According to r2SCAN, NaBrO2 (space group P2_1/c) has a bulk modulus K of 20 GPa.

According to r2SCAN+rVV10, NpY$_2$Cs$_2$S$_6$ (space group C2/m) has an energy above the ground-state hull of 0.0 meV per atom, a cohesive energy of 5.16 eV atom⁻¹, a calculated density of 4.25 g/cm³ and a heat of formation with spin-orbit effects included of -2.100 eV atom⁻¹.

According to r2SCAN, Pd$_6$Ge$_2$As (space group P$\bar{6}$2m) has a Pd 4d projected DOS at the Fermi level (states/eV per Pd atom) of 0.12, a Ge 4s projected DOS at the Fermi level (states/eV per Ge atom) of 0.055, a Ge 4p projected DOS at the Fermi level (states/eV per Ge atom) of 0.23, an As 4s projected DOS at the Fermi level (states/eV per As atom) of 0.033 and an As 4p projected DOS at the Fermi level (states/eV per As atom) of 0.20.

At the r2SCAN level, FeHf$_5$Sb$_2$ (space group I4/mcm) shows an average net Bader charge per Hf atom of 1.01 e, an average net Bader charge per Fe atom of -1.66 e and an average net Bader charge per Sb atom of -1.71 e.

According to r2SCAN, monoclinic AlGaO$_3$ (space group C2/m) has a hole band mass in a direction inclined at 28° to [100] of 2.2 m₀, a hole effective mass m$_h$* at 28° from the (001) normal of 4.0 m₀ and a hole effective mass along the b axis of 6.7 m₀.

At the r2SCAN level, alpha-Be$_{17}$Ti$_2$ shows an ε$_2$ at 0.5 eV excluding the intraband (Drude) term of 57, an ε$_2$ at 0.75 eV excluding the intraband (Drude) term of 36, an ε$_2$ at 1 eV excluding the intraband (Drude) term of 34, an ε$_2$ at 1.25 eV excluding the intraband (Drude) term of 30, an ε$_2$ at 1.5 eV excluding the intraband (Drude) term of 22 and an ε$_2$ at 2 eV excluding the intraband (Drude) term of 17.

According to r2SCAN, NbTa (space group Cmmm) has a per-atom electron population of the occupied Ta(5d) states of 4.0, a centroid of the occupied Ta 5d PDOS (E$_F$ = 0) of -1.67 eV, a per-atom electron population of the occupied Nb(4d) states of 4.3 and a centroid of the occupied Nb 4d PDOS (E$_F$ = 0) of -1.67 eV.

According to r2SCAN, Au$_{11}$PdLa (space group C2/m) has a Drude plasma frequency of 4.17 eV, an rms band velocity at the Fermi level of 6.77 ×10⁵ m/s, an electrical resistivity times electron MFP of 20.6 ×10⁻¹⁶ Ω m², a minimum plasma frequency of 3.33 eV, an ω$_p$,max of 4.62 eV and a ρ × λ (best axis) of 17.4 ×10⁻¹⁶ Ω m².

According to r2SCAN, BaCa4Zn5 (space group P4/mmm) has a R(450 nm) of 57 %, a R(550 nm) of 59 %, a R(633 nm) of 55 % and a R(650 nm) of 57 %.

At the HSE06 level, IrRu$_2$O$_6$ (space group P321) shows a calculated energy band gap of 0.0 eV.

At the r2SCAN+U level, BaVF5 (space group P212121) shows a 11 component of the elastic stiffness tensor in Voigt notation of 40.5 GPa, a 12 component of the elastic stiffness tensor in Voigt notation of 33.4 GPa, a 13 component of the elastic stiffness tensor in Voigt notation of 24.3 GPa, a 22 component of the elastic stiffness tensor in Voigt notation of 72.8 GPa, a 23 component of the elastic stiffness tensor in Voigt notation of 27.2 GPa and a 33 component of the elastic stiffness tensor in Voigt notation of 108 GPa.

According to r2SCAN, ScGdGeH (space group I4/mmm) has a per-atom electron population of the occupied Gd(5d) states of 2.1, a centroid of the occupied Gd 5d PDOS (E$_F$ = 0) of -2.76 eV, a per-atom electron population of the occupied Gd(4f) states of 7.1, a centroid of the occupied Gd 4f PDOS (E$_F$ = 0) of -5.36 eV, a per-atom electron population of the occupied Sc(3d) states of 1.8 and a centroid of the occupied Sc 3d PDOS (E$_F$ = 0) of -1.50 eV.

At the r2SCAN+U level, TcPuF$_7$ (space group P2$_1$) shows a depth of the opposite-spin VBM below the overall VBM of 1.49 eV and an energy of the other spin channel's band edge above the conduction band minimum of 1.32 eV.

According to HSE06, OsCaRaO$_6$ (space group P312) has a calculated energy band gap of 2.4 eV.

According to r2SCAN+rVV10, Hg3AsI3 (space group Pm) has a hole effective mass along the b axis of 0.14 m₀, a hole eff. mass (7° from c) of 1.3 m₀ and a m* of holes at 7° from the normal to (100) of 5.2 m₀.

According to r2SCAN, Zn$_8$Rh$_4$La (space group I4/mmm) has a bulk modulus K of 128 GPa.

According to r2SCAN, Ga$_2$ZnRh$_2$Mg (space group P$\bar{3}$m1) has a width of the hyperbolic frequency range of 0.00 eV and a mean interband ε″ (800–2500 nm) of 22.

At the r2SCAN level, Zn$_3$Cu$_2$ (space group Fdd2) shows a V$_{zz}$(Cu) of -1.69 ×10²¹ V/m², a quadrupole asymmetry parameter for copper of 0.26, an abs(C$_Q$) for Cu of 9.01 MHz and a highest zero-field quadrupole resonance frequency of the Cu nuclei of 4.56 MHz.

At the r2SCAN level, PdRh$_2$Ni (space group P4/mmm) shows a per-atom electron population of the occupied Ni(3d) states of 8.7, a centroid of the occupied Ni 3d PDOS (E$_F$ = 0) of -2.37 eV, a per-atom electron population of the occupied Rh(4d) states of 8.2, a centroid of the occupied Rh 4d PDOS (E$_F$ = 0) of -2.76 eV, a per-atom electron population of the occupied Pd(4d) states of 9.2 and a centroid of the occupied Pd 4d PDOS (E$_F$ = 0) of -3.13 eV.

At the r2SCAN level, Au$_3$Pd$_2$Y$_3$ (space group P$\bar{6}$2m) shows an E$_{form}$ of -0.9 eV atom⁻¹.

According to r2SCAN+rVV10, VPd$_3$Te$_8$ (space group C2/m) has a Pd 4d projected DOS at the Fermi level (states/eV per Pd atom) of 0.21, a V 3d projected DOS at the Fermi level (states/eV per V atom) of 1.41, a Te 5s projected DOS at the Fermi level (states/eV per Te atom) of 0.022 and a Te 5p projected DOS at the Fermi level (states/eV per Te atom) of 0.41.

At the r2SCAN level, Ga$_6$AgLa (space group P4/mmm) shows an average net Bader charge per La atom of 1.48 e, an average net Bader charge per Ag atom of -0.57 e and an average net Bader charge per Ga atom of -0.15 e.

At the r2SCAN+rVV10 shifted to the HSE06 gap level, TmNd$_2$Rb$_3$Te$_6$ (space group C2/m) shows a n(589 nm, E ⊥ ab) of 2.58, a RI at 589 nm (along b) of 2.89 and a refractive index for 589 nm light polarised parallel to the a-axis of 2.89.

According to r2SCAN, YbLiS$_2$ (space group R$\bar{3}$m) has an ε$_1$ at 633 nm of 4.0 and an imaginary dielectric function ε$_2$(633 nm) of 1.3.